We ran r²SCAN on Cr5Se6S2 in P-3m1, #164 and found that its noncollinear stabilization energy relative to the most stable collinear configuration is 0.0 meV per magnetic atom, its energy lowering due to spin noncollinearity with the structure frozen is 0.0 meV per magnetic atom, its noncoplanar energy gain ΔE vs. the lowest collinear or coplanar spin arrangement is 0.0 meV per magnetic atom, its energy gain of the lowest magnetic state found (collinear or noncollinear) over the trial's own order is 0.0 meV per magnetic atom, its m_net per magnetic atom (spins free to rotate) is 1.64 μ_B and its magnetization allowing for noncollinear spins is 0.37 T.